DFT results

crystal & symmetry & system & functional & calculated band-gap energy [eV] & measured \\
\hline
ScInPbCl6 & P312, No. 149 & +1.5% uniaxial strain along [0001] & OFR2 & 2.92 & - \\
Cs3AuGe4 & Pmmn, No. 59 & - & DFT (r2SCAN) & 1.09 & - \\
CdHgV2O6 & P1, No. 1 & - & DFT (r2SCAN) & 1.48 & - \\
Ti5WCu4 & P4/mmm, No. 123 & on the lattice of Ti5WRu4 & DFT (r2SCAN) & 0.00 & - \\
zinc-blende CdS & - & +3% uniaxial strain along [110] & PBE0 & 2.54 & unstrained CdS (sphalerite, F-43m): band gap = 2.4 eV \\
Co4P4Se3S & R3 & +1% biaxial strain in the (11-20) plane & SCAN0 & 2.69 & - \\
CaSbAsO6 & P-31m, No. 162 & on the lattice of SrSbAsO6 & hybrid DFT (HSE06) & 4.49 & - \\
CsSbN2 & Fd-3m & - & TASK & 0.98 & - \\
HfAu4Zn & F-43m, No. 216 & on the lattice of HfCu4Zn & hybrid DFT (HSE06) & 0.00 & - \\
InGaWO6 & P-31c, No. 163 & - & DFT-LDA & 2.58 & - \\
RuGaC & P2_1/m, No. 11 & - & optB86b-vdW & 0.00 & - \\
Rh3P2 & P-4m2, No. 115 & - & HSEsol+SOC & 0.00 & - \\